Relaxed structures from a DFT study of CH3 adsorbed on Al-terminated γ-TiAl(110) precovered with 17.5 Al per nm²

They can include metastable forms and reference structures, such as a clean host or a free molecule. Learned potentials proposed many of the starting structures, and made any amorphous part.

A slab (Al72CH3Ti36), relaxed in rev-vdW-DF2 with the first 48 atoms held:
112
Lattice="12.1905 0 0 -4.0635 11.2331 0 0 0 27.5" pbc="T T F"
Al 0 1.404 6
Al 4.064 1.404 6
Al 8.127 1.404 6
Al 0 4.212 6
Al 4.064 4.212 6
Al 8.127 4.212 6
Al 0 7.021 6
Al 4.064 7.021 6
Al 8.127 7.021 6
Al 0 9.829 6
Al 4.064 9.829 6
Al 8.127 9.829 6
Ti 2.032 0 7.404
Ti 6.095 0 7.404
Ti 10.159 0 7.404
Ti 2.032 2.808 7.404
Ti 6.095 2.808 7.404
Ti 10.159 2.808 7.404
Ti -2.032 5.617 7.404
Ti 2.032 5.617 7.404
Ti 6.095 5.617 7.404
Ti -2.032 8.425 7.404
Ti 2.032 8.425 7.404
Ti 6.095 8.425 7.404
Al 0 1.404 8.808
Al 4.064 1.404 8.808
Al 8.127 1.404 8.808
Al 0 4.212 8.808
Al 4.064 4.212 8.808
Al 8.127 4.212 8.808
Al 0 7.021 8.808
Al 4.064 7.021 8.808
Al 8.127 7.021 8.808
Al 0 9.829 8.808
Al 4.064 9.829 8.808
Al 8.127 9.829 8.808
Ti 2.032 0 10.212
Ti 6.095 0 10.212
Ti 10.159 0 10.212
Ti 2.032 2.808 10.212
Ti 6.095 2.808 10.212
Ti 10.159 2.808 10.212
Ti -2.032 5.617 10.212
Ti 2.032 5.617 10.212
Ti 6.095 5.617 10.212
Ti -2.032 8.425 10.212
Ti 2.032 8.425 10.212
Ti 6.095 8.425 10.212
Al -0.002 1.412 11.624
Al 4.064 1.412 11.62
Al 8.128 1.411 11.622
Al 0 4.212 11.633
Al 4.058 4.212 11.633
Al 8.133 4.212 11.633
Al 0.002 7.013 11.624
Al 4.062 7.014 11.622
Al 8.127 7.013 11.62
Al 0.003 9.832 11.611
Al 4.064 9.829 11.612
Al 8.124 9.826 11.611
Ti 6.1 0.006 13.004
Ti 2.022 2.809 13.048
Ti 6.095 2.814 13.019
Ti 10.168 2.809 13.047
Ti -2.022 5.615 13.047
Ti 2.022 5.615 13.047
Ti 6.096 5.61 13.019
Ti -2.039 8.429 12.982
Ti 2.043 8.432 12.987
Ti 6.091 8.418 13.004
Ti -2.025 11.229 12.984
Ti 6.085 11.226 12.989
Al -0.003 1.379 14.399
Al 4.06 1.411 14.415
Al 8.133 1.406 14.418
Al 0 4.213 14.416
Al 4.055 4.215 14.438
Al 8.135 4.211 14.439
Al 0.003 7.048 14.394
Al 4.057 7.019 14.419
Al 8.131 7.014 14.415
Al 0.007 9.838 14.38
Al 4.065 9.829 14.398
Al 8.119 9.821 14.381
Al 2.045 0.003 15.807
Al 6.101 0.031 15.849
Al -2.046 8.432 15.804
Al 6.091 8.399 15.848
Al 2.048 8.463 15.81
Al 6.081 11.2 15.814
Al 2.003 2.816 15.919
Al 6.096 2.817 15.865
Al 10.185 2.786 15.915
Al -2 5.614 15.913
Al 2 5.64 15.915
Al 6.095 5.612 15.865
Al 0.002 1.271 17.234
Al 0.001 7.164 17.23
Al 4.065 1.422 17.326
Al 8.13 1.392 17.332
Al 4.068 4.227 17.336
Al 8.124 4.202 17.337
Al 4.059 7.036 17.331
Al 8.127 7.007 17.326
Al 4.063 9.83 17.323
Al 8.132 9.778 17.303
Al -0.003 9.886 17.304
Al -0.008 4.196 17.444
C -0.013 4.294 19.438
H 0.932 4.74 19.788
H -0.84 4.932 19.787
H -0.119 3.302 19.901

A slab (Al72CH3Ti36), relaxed in rev-vdW-DF2 with the first 48 atoms held:
112
Lattice="12.1905 0 0 -4.0635 11.2331 0 0 0 27.5" pbc="T T F"
Al 0 1.404 6
Al 4.064 1.404 6
Al 8.127 1.404 6
Al 0 4.212 6
Al 4.064 4.212 6
Al 8.127 4.212 6
Al 0 7.021 6
Al 4.064 7.021 6
Al 8.127 7.021 6
Al 0 9.829 6
Al 4.064 9.829 6
Al 8.127 9.829 6
Ti 2.032 0 7.404
Ti 6.095 0 7.404
Ti 10.159 0 7.404
Ti 2.032 2.808 7.404
Ti 6.095 2.808 7.404
Ti 10.159 2.808 7.404
Ti -2.032 5.617 7.404
Ti 2.032 5.617 7.404
Ti 6.095 5.617 7.404
Ti -2.032 8.425 7.404
Ti 2.032 8.425 7.404
Ti 6.095 8.425 7.404
Al 0 1.404 8.808
Al 4.064 1.404 8.808
Al 8.127 1.404 8.808
Al 0 4.212 8.808
Al 4.064 4.212 8.808
Al 8.127 4.212 8.808
Al 0 7.021 8.808
Al 4.064 7.021 8.808
Al 8.127 7.021 8.808
Al 0 9.829 8.808
Al 4.064 9.829 8.808
Al 8.127 9.829 8.808
Ti 2.032 0 10.212
Ti 6.095 0 10.212
Ti 10.159 0 10.212
Ti 2.032 2.808 10.212
Ti 6.095 2.808 10.212
Ti 10.159 2.808 10.212
Ti -2.032 5.617 10.212
Ti 2.032 5.617 10.212
Ti 6.095 5.617 10.212
Ti -2.032 8.425 10.212
Ti 2.032 8.425 10.212
Ti 6.095 8.425 10.212
Al 0 1.412 11.62
Al 4.065 1.411 11.622
Al 8.125 1.412 11.624
Al -0.005 4.213 11.633
Al 4.069 4.213 11.633
Al 8.127 4.213 11.633
Al -0.001 7.014 11.622
Al 4.063 7.013 11.62
Al 8.129 7.013 11.624
Al 0 9.829 11.612
Al 4.06 9.826 11.611
Al 8.13 9.832 11.612
Ti 2.037 0.007 13.005
Ti 2.03 2.815 13.019
Ti 6.105 2.81 13.048
Ti 10.15 2.81 13.047
Ti 2.032 5.611 13.019
Ti 6.105 5.616 13.049
Ti 10.15 5.616 13.047
Ti -2.021 8.432 12.988
Ti 2.027 8.419 13.004
Ti 6.088 8.429 12.983
Ti 2.02 11.226 12.987
Ti 6.102 11.23 12.984
Al -0.004 1.411 14.415
Al 4.07 1.407 14.419
Al 8.124 1.378 14.396
Al -0.008 4.215 14.439
Al 4.072 4.21 14.438
Al 8.128 4.213 14.416
Al -0.006 7.02 14.418
Al 4.068 7.014 14.415
Al 8.129 7.047 14.397
Al 0 9.829 14.398
Al 4.056 9.821 14.38
Al 8.134 9.838 14.381
Al 2.037 0.029 15.849
Al 2.027 8.398 15.848
Al 6.08 8.425 15.805
Al -2.017 8.462 15.813
Al 2.016 11.199 15.811
Al 6.108 11.23 15.807
Al 2.033 2.816 15.865
Al 6.127 2.788 15.917
Al 10.13 2.812 15.912
Al 2.031 5.611 15.865
Al 6.126 5.61 15.921
Al 10.132 5.641 15.913
Al 8.124 1.267 17.233
Al 8.123 7.159 17.231
Al 0.001 1.421 17.326
Al 4.069 1.391 17.331
Al 0.003 4.225 17.337
Al 4.058 4.201 17.336
Al -0.003 7.036 17.331
Al 4.062 7.005 17.326
Al 0.001 9.83 17.323
Al 4.067 9.776 17.304
Al 8.122 9.883 17.304
Al 8.146 4.221 17.444
C 8.159 4.168 19.44
H 8.885 3.423 19.803
H 7.16 3.873 19.801
H 8.411 5.144 19.879

A slab (Al72CH3Ti36), relaxed in rev-vdW-DF2 with the first 48 atoms held:
112
Lattice="12.1905 0 0 -4.0635 11.2331 0 0 0 27.5" pbc="T T F"
Al 0 1.404 6
Al 4.064 1.404 6
Al 8.127 1.404 6
Al 0 4.212 6
Al 4.064 4.212 6
Al 8.127 4.212 6
Al 0 7.021 6
Al 4.064 7.021 6
Al 8.127 7.021 6
Al 0 9.829 6
Al 4.064 9.829 6
Al 8.127 9.829 6
Ti 2.032 0 7.404
Ti 6.095 0 7.404
Ti 10.159 0 7.404
Ti 2.032 2.808 7.404
Ti 6.095 2.808 7.404
Ti 10.159 2.808 7.404
Ti -2.032 5.617 7.404
Ti 2.032 5.617 7.404
Ti 6.095 5.617 7.404
Ti -2.032 8.425 7.404
Ti 2.032 8.425 7.404
Ti 6.095 8.425 7.404
Al 0 1.404 8.808
Al 4.064 1.404 8.808
Al 8.127 1.404 8.808
Al 0 4.212 8.808
Al 4.064 4.212 8.808
Al 8.127 4.212 8.808
Al 0 7.021 8.808
Al 4.064 7.021 8.808
Al 8.127 7.021 8.808
Al 0 9.829 8.808
Al 4.064 9.829 8.808
Al 8.127 9.829 8.808
Ti 2.032 0 10.212
Ti 6.095 0 10.212
Ti 10.159 0 10.212
Ti 2.032 2.808 10.212
Ti 6.095 2.808 10.212
Ti 10.159 2.808 10.212
Ti -2.032 5.617 10.212
Ti 2.032 5.617 10.212
Ti 6.095 5.617 10.212
Ti -2.032 8.425 10.212
Ti 2.032 8.425 10.212
Ti 6.095 8.425 10.212
Al 0 1.404 11.633
Al 4.058 1.404 11.633
Al 8.133 1.404 11.633
Al 0.002 4.205 11.624
Al 4.062 4.205 11.622
Al 8.127 4.204 11.62
Al 0.003 7.023 11.611
Al 4.063 7.02 11.612
Al 8.124 7.017 11.611
Al 0 9.837 11.62
Al 4.065 9.836 11.622
Al 8.125 9.836 11.624
Ti 2.022 0.001 13.047
Ti 6.095 0.006 13.019
Ti 10.169 0.001 13.047
Ti 2.023 2.807 13.047
Ti 6.096 2.802 13.019
Ti 10.168 2.807 13.048
Ti 2.043 5.623 12.989
Ti 6.091 5.61 13.004
Ti 10.152 5.62 12.985
Ti -2.025 8.42 12.982
Ti 2.037 8.431 13.004
Ti 6.084 8.417 12.987
Al 0 1.402 14.416
Al 4.055 1.405 14.439
Al 8.136 1.401 14.438
Al 0.003 4.237 14.399
Al 4.058 4.21 14.418
Al 8.131 4.205 14.415
Al 0.008 7.028 14.381
Al 4.062 7.019 14.398
Al 8.12 7.011 14.38
Al -0.004 9.835 14.415
Al 4.07 9.83 14.419
Al 8.125 9.802 14.394
Al 2.047 5.648 15.814
Al 6.09 5.584 15.849
Al 10.146 5.612 15.807
Al -2.017 8.416 15.804
Al 2.036 8.449 15.848
Al 6.079 8.385 15.811
Al 2 0.002 15.914
Al 6.096 0.003 15.865
Al 2.006 2.829 15.916
Al 6.095 2.798 15.865
Al 10.187 2.8 15.918
Al 6.128 11.208 15.915
Al 0 4.344 17.234
Al 8.128 9.684 17.23
Al 4.068 1.413 17.337
Al 8.123 1.389 17.336
Al 4.061 4.224 17.332
Al 8.125 4.193 17.326
Al 4.064 7.018 17.323
Al 8.131 6.963 17.304
Al -0.004 7.07 17.303
Al 0 9.842 17.326
Al 4.069 9.812 17.331
Al 0.005 1.422 17.444
C 0.015 1.316 19.438
H 0.897 0.752 19.779
H 11.306 0.786 19.79
H 0.036 2.312 19.906
